Within r²SCAN, LaSb5O12 (#166) is found to have a shortest Sb–O distance of 1.98 Å and a shortest La–O distance of 2.68 Å.
Within r2SCAN+rVV10, TlSb(CO3)2 (#15) is found to have a shortest C–O distance of 1.23 Å, a shortest Sb–O distance of 2.12 Å and a shortest Tl–O distance of 2.76 Å.